Computed values

At the r²SCAN+rVV10 level, CoGeMo2Se6 [P-3m1] shows a ρ_calc of 6.60 g/cm3, a signed distance to the hull of all other phases (positive above) of 184 meV/atom, an energy of cohesion of 4.13 eV atom⁻¹ and a DOS at the Fermi level of 0.31 per eV per atom.

According to DFT-r2SCAN, In2W2O5 [Immm] has a ΔH_f of -1.6 eV atom⁻¹.